Crystal; Case; Functional; Remark; Number of mobile holes per impurity atom
heavily Tl-doped Si3Ge (P-4m2) with 3.12% substitution on the Ge sublattice (3.8×10²⁰ cm⁻³); chemically ordered alloy, periodic neutral impurities, r2SCAN lattice of the undoped host, spin-orbit coupling neglected; LAK on r2SCAN geometries; not checked against measurements; 1
heavily Ga-doped Si3Ge (P-4m2) with 0.521% substitution on the Si sublattice (1.9×10²⁰ cm⁻³); long-range-ordered alloy, q = 0 dopant with periodic images, nearest neighbors 2 Si and 2 Ge, r2SCAN lattice of the undoped host, site point group mm2, no SOC; LAK on r2SCAN geometries; "not checked against measurements; another form is close in energy, and other methods may prefer it"; 1